Task: estimate the r²SCAN result for Ca3HfPd4 (P4/mmm).
Answer: permittivity at 633 nm (ε1) -9.9 and permittivity at 633 nm (ε2) 8.4

Q: What does r2SCAN+rVV10 give for AgCu2TeSe4 (I-42m)?
A: The permittivity at 633 nm (ε1) is 3.2 and the permittivity at 633 nm (ε2) is 16.

Q: What does r2SCAN+rVV10 give for Ca2In5Bi5 (C2/m)?
A: The permittivity at 633 nm (ε1) is -6.9 and the permittivity at 633 nm (ε2) is 27.

Q: What does r²SCAN give for TaV2P (Cmcm)?
A: The permittivity at 633 nm (ε1) is 3.2 and the permittivity at 633 nm (ε2) is 25.

Q: What does r²SCAN give for YScZn2Sn2 (P63/mmc)?
A: The permittivity at 633 nm (ε1) is 2.4 and the permittivity at 633 nm (ε2) is 24.

Q: What does r²SCAN give for Ba4Cu3Ga (Pmm2)?
A: The permittivity at 633 nm (ε1) is -4.5 and the permittivity at 633 nm (ε2) is 15.

Task: estimate the r2SCAN+rVV10 result for Sc6BiSb2Te3 (C2/m).
Answer: permittivity at 633 nm (ε1) 7.0 and permittivity at 633 nm (ε2) 8.8

Q: What does r²SCAN give for Rh4Cu2B3 (Amm2)?
A: The permittivity at 633 nm (ε1) is 0.16 and the permittivity at 633 nm (ε2) is 20.

Q: What does r²SCAN give for Hf2NiRh (P21/m)?
A: The permittivity at 633 nm (ε1) is -1.6 and the permittivity at 633 nm (ε2) is 22.

Q: What does r²SCAN give for Ca2Pd6Sn (P-3m1)?
A: The permittivity at 633 nm (ε1) is -5.2 and the permittivity at 633 nm (ε2) is 17.

Q: What does r²SCAN give for ScHf3Ni12 (P4/mmm)?
A: The permittivity at 633 nm (ε1) is 10 and the permittivity at 633 nm (ε2) is 44.

Task: estimate the r²SCAN result for Sc2AuZn (Fm-3m).
Answer: permittivity at 633 nm (ε1) 1.3 and permittivity at 633 nm (ε2) 9.9

Q: What does r²SCAN give for BaNi5P2 (Immm)?
A: The permittivity at 633 nm (ε1) is 0.11 and the permittivity at 633 nm (ε2) is 16.

Task: estimate the r²SCAN result for Pd3Ag4Au2 (C2/m).
Answer: permittivity at 633 nm (ε1) -7.3 and permittivity at 633 nm (ε2) 15

Q: What does r²SCAN give for CaRu2SiC (Cmcm)?
A: The permittivity at 633 nm (ε1) is 0.66 and the permittivity at 633 nm (ε2) is 12.

Q: What does r²SCAN give for TiMnRuRh (F-43m)?
A: The permittivity at 633 nm (ε1) is 9.9 and the permittivity at 633 nm (ε2) is 30.

Q: What does r²SCAN give for Ti2NbPtN (P4/mmm)?
A: The permittivity at 633 nm (ε1) is 0.64 and the permittivity at 633 nm (ε2) is 24.

Q: What does r²SCAN give for Sr2Ni3PdAs4 (P-4m2)?
A: The permittivity at 633 nm (ε1) is -6.2 and the permittivity at 633 nm (ε2) is 9.1.

Q: What does r²SCAN give for Hg (Im-3m)?
A: The permittivity at 633 nm (ε1) is 13 and the permittivity at 633 nm (ε2) is 28.

Task: estimate the r²SCAN result for RuPt7 (Fm-3m).
Answer: permittivity at 633 nm (ε1) -27 and permittivity at 633 nm (ε2) 25

Task: estimate the r²SCAN result for HfMn4In (F-43m).
Answer: permittivity at 633 nm (ε1) -1.6 and permittivity at 633 nm (ε2) 25

Task: estimate the r²SCAN result for Nb6WMo5 (Immm).
Answer: permittivity at 633 nm (ε1) -3.5 and permittivity at 633 nm (ε2) 20

Q: What does r²SCAN give for MoRh4 (I4/m)?
A: The permittivity at 633 nm (ε1) is -22 and the permittivity at 633 nm (ε2) is 43.

Task: estimate the r²SCAN result for V3WMn2 (P4/mmm).
Answer: permittivity at 633 nm (ε1) 1.6 and permittivity at 633 nm (ε2) 29